Simulation summary

Within PET-OMAD-S (machine-learned potential), SrZnSn (space group P63/mmc, #194) is found to have a mean atomic volume of 27 Å³ per atom.